crystal; space group; case; theory; remark; result
monoclinic HfO2; -; complex formed by a substitutional titanium impurity at the hafnium site and a lithium interstitial defect, charge 0, spin 1/2, about C1 symmetry, nucleus: Ti with 7 O at 2.02 to 2.41 Å and 1 Li at 2.31 Å, part of the defect and with the most spin; DD-PBE0 on HSE06 geometries; "transition-metal guests' couplings missed their lab check; the orbital term is left out, and may be large"; axial component of the ⁴⁷Ti hyperfine tensor, (A∥ − a_iso)/2 -16.2 MHz
non-crystalline In–Ga–Zn oxide with [In]:[Ga]:[Zn] = 1:3:6; -; "Zn atom (bonded to 4 O; 3.28 Å from the defect) at an O vacancy with one H 4.0 Å away (charge -1; as H on metal; the missing O was bonded to 2 Ga and 2 Zn; the metals nearest to the vacant site are Ga at 1.3 Å, Zn at 1.8 Å, Zn at 2.0 Å, Zn at 3.1 Å and Ga at 3.6 Å)"; r²SCAN; "such values missed their lab check; a learned potential made the glass; metals trap two of the electrons, and in HSE06 such forms are almost never as stable as charge +1; includes a lasting rearrangement of the glass"; "C_Q (e²qQ/h) of ⁶⁷Zn 10.3 MHz; quadrupole asymmetry parameter η 0.38"
boron ingress at the Ni/Si-terminated (010) face of NiSi; -; b < a < c, B coverage 1.7 nm⁻², from the lowest-energy adsorption site to the lowest-energy site at depth ≤ 2.15 Å; RPBE + harmonic transition-state theory on rescaled rev-vdW-DF2 geometries and vibrations; not checked against measurements; "log₁₀[k(200 °C)/s⁻¹] 0.3; log₁₀[k(300 °C)/s⁻¹] 2.5; log₁₀[k(400 °C)/s⁻¹] 4.1"
alpha-quartz SiO2; P3_221; complex formed by a substitutional boron impurity at the silicon site and a substitutional phosphorus impurity at the silicon site, spin magnetic moments of 1 and 0 μB in charge states +1 and 0, respectively, metastable in charge state 0; DD-r2SCAN; -; "donor level (+/0) above E_v 2.48 eV; donor level (+/0) below E_c 8.10 eV"
Na-In codoped zincblende ZnO with 8.33% and 8.33% of the cations replaced, respectively; -; unstressed, disorder represented by a single Zn40Na4In4O48 quasirandom cell; r2SCAN+rVV10; -; "ECN(Zn) 3.9; mean Zn bond length 1.967 Å; ECN(In) 4.0; mean In bond length 2.061 Å; ECN(Na) 4.0; mean Na bond length 2.204 Å"
zinc-blende InP; F-43m; interstitial C, charge +2, no free-carrier scattering, 1e20 defects/cm³; HSE06 (partly with r2SCAN force constants) + T-matrix and Boltzmann transport; "the same calculation in r2SCAN missed its lab check on dopants that give free carriers; the defect's scattering is probably a little low; from a small supercell, whose images affect the defect strongly"; κ_L (300 K, massless defect, IFC perturbation only) 17.0 W/m-K
TaN; P-62m; He trapped at a vacancy of N, He next to 3 Ta and 1 N; r2SCAN+rVV10 on rescaled r2SCAN geometries; not checked against measurements; "ZPE-uncorrected E_bind(He_i–vacancy) with attraction taken as positive 1.11 eV; trapping energy of interstitial helium at the vacancy (positive if trapping is favourable, including r2SCAN zero-point energy) 1.08 eV"
rutile-structured TiO2 with Ti-site co-substitution of 2 Y and 1 Mo per 16-f.u. supercell; -; space group P1, lowest-energy configuration sampled, fully relaxed at zero pressure, a ≤ b in the parent rutile frame; r2SCAN+rVV10; "not checked against measurements; the rutile cell is partly reconstructed; the rutile cell can't hold a distortion that may lower it; undoped rutile TiO2 comes out much too soft; includes local shifts around the defects"; "mean Ti polar displacement ⟨u_a⟩ 0.032 Å; site-averaged Ti polar displacement δ_b 0.001 Å; avg. Ti polar shift ∥ c 0.051 Å"
AlN(10-10), with one NH2 on each top Al and one H on each top N; -; "F atom (in F5W; bonded to W; accepting 2 H bonds from N; one of 4 alike) of reacted WF6 (split into F5H2NW (with NH2 from the slab, on N) and F (on Al)), coverage 1.08 per nm²"; r2SCAN ΔSCF on r2SCAN+rVV10 geometries; "its lab check passed, but had no case like this; other products may be lower"; E_B(F 1s) (adsorbate-free surface E_vac = 0, calibrated to one experimental line) 689.23 eV
O vacancy with added H and F near the interface of nitrided SiO2 on the polar faces of 4H-SiC; -; 0.9 Å inside the nitrided a-SiO2 layer from interface 1, the (0001) Si face of 4H-SiC; HISS; "one site in one model; not checked against measurements"; "passivation reaction energy (negative if exothermic) exchanging atoms with H2 molecules and F2 molecules (Fermi level at mid-gap of 4H-SiC) -5.62 eV; passivation reaction energy (negative if exothermic) from HF (Fermi level at mid-gap of 4H-SiC) -2.58 eV"
ordered Mg0.125Zn0.875Se; F-43m; fluorine interstitial defect, ordered alloy; DD-RSH-CAM; -; "closest fluorine–magnesium distance, charge state +1 1.89 Å; closest fluorine–magnesium distance, charge state -1 1.93 Å"
polar o-phase of ZrO2 (Pca2₁); -; (011) film, 0% biaxial strain, homogeneous switching with exchange of the polar and spacer layers; HSE06 on r2SCAN+rVV10 geometries; -; calculated energy band gap (at the transition state) 5.8 eV
free-standing single-layer graphene; -; one impact of a neutral 50 eV Ar atom, launched straight down at a 0 K slab, toward a spot 0.1 Å from the middle of the widest space between top atoms, on a line 1.32 Å from one top C and 1.36 Å from a second, depths counted down from the highest host atom, negative values lying above it; r2SCAN molecular dynamics; one trajectory, not a mean; "kinetic energy (KE) of the substrate atoms at a simulation time of 41.2 fs 20.31 eV; kinetic energy (KE) of the substrate atoms at a simulation time of 81.8 fs 18.79 eV; kinetic energy (KE) of the substrate atoms at a simulation time of 115.4 fs 20.54 eV; kinetic energy (KE) of the substrate atoms at a simulation time of 137.8 fs 27.26 eV; kinetic energy (KE) of the substrate atoms at a simulation time of 158.7 fs 25.24 eV; kinetic energy (KE) of the substrate atoms at a simulation time of 178.9 fs 18.89 eV"
cubic Sc2O3; Ia-3; interstitial Ga, in the lowest form on its migration path; PBEsol; not checked against measurements; "relaxation volume in charge state +3 with the Fermi level at the valence band maximum 9.0 Å^3; relaxation volume (charge state +3, electron reservoir at the CBM) 12.0 Å^3"
InMe3 adsorbed on GaN(10-10), with one F on each top Ga and one H on each top N; -; non-dissociative adsorption, θ = 1.01 nm⁻²; ωB97M-V//r2SCAN+rVV10; "not checked against measurements; at best metastable, as a reacted form is lower in r2SCAN+rVV10"; E_ads (negative for stable adsorption) -0.93 eV
near-interface V_O–N defect in an a-Al2O3/ML MoS2 stack; -; d_int = 1.5 Å (in a-Al2O3, from interface #1); HSE06+D3(BJ); one site in one model; "net magnetic moment (spin only) in charge state 0 1 μB; nearest-neighbour distance of the N atom (N–Al), q = 0 1.867 Å; q_IAO(N), charge state 0 -0.77 e; largest local magnetic moment by Hirshfeld analysis, on N, charge state 0 0.77 μB"
alpha-Al2O3; R-3c; Y on Al's site next to interstitial O, charge 0, atom: O with 1 O at 1.43 Å and 3 Al at 1.85 to 1.97 Å, bonded to the defect's own O; HSE06 ΔSCF on r2SCAN geometries; such values missed their lab check; O 1s core-level shift relative to the perfect crystal 2.36 eV
non-crystalline In–Ga–Zn oxide with [In]:[Ga]:[Zn] = 1:1:2; -; "Zn atom (bonded to 5 O; 3.84 Å from the defect) at an O vacancy (charge +2; the missing O was bonded to 2 Ga and 1 Zn; nearest metals Zn at 2.6 Å, Ga at 2.9 Å, Ga at 3.0 Å, Zn at 3.1 Å and Zn at 3.2 Å)"; r²SCAN; "not checked against measurements; a learned potential made the glass; includes a lasting rearrangement of the glass; without the cell's charged background, about 0.2 eV higher per unit of positive charge; with the core hole its sign may differ"; "Zn 1s binding energy shift in the initial-state approximation, relative to the Zn mean in the pristine film -0.27 eV; Zn 1s binding energy shift without final-state effects, relative to the same atom in the absence of the defect -0.02 eV"
non-crystalline In–Ga–Zn oxide with [In]:[Ga]:[Zn] = 3:1:2; -; "In atom (bonded to 6 O; 2.78 Å from the defect) at an O vacancy holding two H (charge +2; as one H on metal and a hydroxyl; the missing O was bonded to 4 In; nearest metals In at 2.1 Å, In at 2.3 Å, In at 2.3 Å, In at 2.6 Å and Ga at 3.5 Å)"; HSE06 on r2SCAN geometries; "such values missed their lab check, which had only other elements; a learned potential made the glass"; ¹¹⁵In C_Q -367 MHz
Ga2O3 (amorphous); -; one Ne atom; r2SCAN on r2SCAN+rVV10 geometries; "not checked against measurements; a learned potential made the glass"; E_sol (most stable site, vs. free gas, < 0 if bound, median of 5 cells) 0.26 eV
CH3CH2OH/Mo(110) with 2.3 EtCp nm⁻² preadsorbed; -; slab cell with a surface area of 1.75 nm²; rev-vdW-DF2; this method missed its lab check on clean surfaces; adsorption energy (negative values indicate binding) -0.48 eV
Be interstitial in a-Ta4N; -; geometry-optimized from the largest cavities, site average; r²SCAN; "not checked against measurements; a learned potential made the glass"; E_sol vs. bulk Be -0.76 eV
reaction Cu(P(CH3)3)(Cp)* → Cu(cyclo[CCHCHCHCH])(P(CH3)3)* + H* on Al-terminated θ-CuAl2(001) precovered with 2.7 CH3CH(CH2)CH3 per nm²; -; slab cell with a surface area of 1.83 nm²; harmonic transition-state theory on rev-vdW-DF2; "this method missed its lab check on clean surfaces' barriers; the barrier may be far too high, as the path may not begin at the reactant's lowest pose; the surface itself rearranges; the search may have missed a lower arrangement of the layer; may be too fast, as any rise to the separated fragments isn't counted"; log10 of the reactive sticking probability at 300 °C, assuming no blocking by the layer 0.0
Ge(110) surface with each topmost Ge atom bonded to one H atom; -; etch step (*Ge)(*GeH)2GeF + F2(g) → (*Ge)(*GeH)GeF2 + *GeHF (F2 breaking the Ge-Ge chain bond), A_cell = 1.36 nm²; r2SCAN+rVV10; the molecule's second half may instead land elsewhere or escape; "shorter formed Ge–F bond length, final state 1.76 Å; length of the new Ge-F bond in the product, longer of two 1.79 Å"
α-AlF3(01-12) at its sixfold site; -; reaction Al* + 3 F* + Hdmae(g) → Al vacancy + AlF2(dmae)(g) + HF(g) (dmae = 2-dimethylaminoethoxide) at a top Al atom (originally bonded to 6 F), 1.92 nm² cell; rev-vdW-DF2//r2SCAN+rVV10; r2SCAN+rVV10 missed its lab check on which materials etch; overall reaction energy per atom removed 4.03 eV
clean Nb(110); -; ordered monolayer of the carboxylic acid C13H26O2 (R-COOH → RCOO* + ½ H2, R = dodecyl), 2-molecule cell, 5.21 molecules/nm²; optB88-vdW on rev-vdW-DF2 geometries; "not checked against measurements; a carboxylate has bent over, and binds through its carbon too"; energy of reaction per attached molecule starting from the unfunctionalised substrate and the gas (negative if downhill) -4.31 eV
hafnon (HfSiO4); -; substitutional manganese impurity at the hafnium site, q = 0, S = 3/2, approximately C_2v symmetry; PBEsol on HSE06 geometries; -; "total spin population on the Hf atoms 0.01 electrons; total spin population on the Mn atoms 2.83 electrons; total spin population on the O atoms 0.14 electrons; total spin population on the Si atoms 0.02 electrons"
the gas-phase oxidative addition Mo(EtCp)2 + HCl → MoH(EtCp)2Cl; -; -; ωB97X-D3(BJ); -; "first reactant's Hirshfeld charge on molybdenum 0.36 e; reacting Cl-H bond distance in reactant 2 1.28 Å; Mayer bond index for the Cl-H bond that reacts in the second reactant 0.99; Hirshfeld (stockholder) charge of chlorine in the second reactant -0.13 e"
sinoite (Si2N2O); -; complex formed by a substitutional fluorine impurity at the oxygen site and a substitutional phosphorus impurity at the silicon site, charge +1, spin 1/2, about C1 symmetry, nucleus: O with 2 Si at 1.61 to 1.63 Å, 4.11 Å from the atom with the most spin; r2SCAN on HSE06 geometries; -; "¹⁷O C_Q -5.29 MHz; spin density integrated over the atom's Voronoi cell 0.007 electrons"
2H-MoS2 (P63/mmc) containing 2.3×10²¹ cm⁻³ substitutional Zr_Mo defects (12.5% of Mo sites); -; bulk layered host at its undoped r2SCAN+rVV10 lattice constants, regularly spaced neutral dopants, without spin-orbit effects; TASK on r2SCAN+rVV10 geometries; "the same calculation in HSE06 missed its lab check; the band edge that is followed isn't the host's outermost in this method"; calculated hole-induced band gap change in the pristine host (jellium model, equal carrier density) 0.024 eV
SnO2 (amorphous); -; reaction Sn-O + HBr → Sn-Br + H-O of one molecule with one Sn-O bond, attack at the Sn of one SnO5 unit, 2.06 Å bond taken as typical, leaving O shared by 3 Sn at 119° and 131° to this bond; r2SCAN+rVV10; "a learned potential made the glass; other bonds change too; the molecule falls apart with no barrier"; ZPE-corrected minus uncorrected reaction energy (both measured from the free gas and the empty glass) 0.18 eV
chlorine-passivated Si(111) surface with one Cl per outermost Si atom; -; "surface Si atom (bonded to 3 Si, and to C of the adsorbate; 2.0 Å below the adsorbate-free surface's top heavy atom) beside reacted CF2 (turned into CClF2 (with Cl from the slab, on Si)), coverage 0.87 × 10¹⁴ cm⁻²"; r2SCAN ΔSCF on r2SCAN+rVV10 geometries; other products may be lower; "E_B(Si 2p3/2) (adsorbate-free surface E_vac = 0, calibrated to one experimental line) 105.39 eV; Si 2p3/2 core-level shift with respect to the substrate line 0.32 eV; initial-state contribution to the Si 2p3/2 core-level shift relative to the substrate peak 0.11 eV; final-state relaxation term in BE(Si 2p3/2) − BE(substrate Si 2p3/2) 0.21 eV"